First-principles data

Compound; System; Theory; Equilibrium length of the newly formed Cl-Zr bond in the optimized product structure [Å]
(-111) surface of β-ZrF4; ligand transfer F* + BCl3 → Cl* + BFCl2, which hands Cl to a top Zr atom (originally bonded to 6 F), 1.80 nm² supercell; r2SCAN+rVV10; 2.33